{"compound": "clean Mo(110) single-crystal surface", "system": "ordered monolayer of the carboxylic acid C7H6O2 (R-COOH → RCOO* + ½ H2, R = phenyl), packing density 4.77 molecules/nm², 2 per supercell", "method": "optB88-vdW on rev-vdW-DF2 geometries", "remark": "not checked against measurements; noisy by about 0.05 eV", "work function of the uncoated surface [eV]": 4.85}
{"compound": "clean Cu(100) single-crystal surface", "system": "ordered monolayer of the thiol C12H26S (R-SH → RS* + ½ H2, R = dodecyl), packing density 4.51 molecules/nm², 2 per supercell", "method": "r2SCAN+rVV10 on rev-vdW-DF2 geometries", "remark": "not checked against measurements", "work function of the uncoated surface [eV]": 4.65}
{"compound": "clean Au(111) single-crystal surface", "system": "ordered monolayer of the thiol C11H24S (R-SH → RS* + ½ H2, R = undecyl), packing density 5.49 molecules/nm², 2 per supercell", "method": "rev-vdW-DF2", "remark": "not checked against measurements; without the herringbone reconstruction", "work function of the uncoated surface [eV]": 5.47}